Computed values

Calculations on Co₄Fe₃Si (Im3̄m, No. 229) with r2SCAN meta-GGA yield a magnetic moment per atom of 1.95 μ_B/atom.
With r2SCAN meta-GGA, we obtain for BiSb3O6 (P-1) a magnetic moment per atom of 0.00 μ_B/atom.
Calculations on BaNdCdPSe2 (Cmcm) with r2SCAN meta-GGA (remark: 4f moments left out) yield a magnetic moment per atom of 0.00 μ_B/atom.
Calculations on chalcopyrite Ga₀.₅Al₀.₅N with r2SCAN meta-GGA yield a magnetic moment per atom of 0.00 μ_B/atom.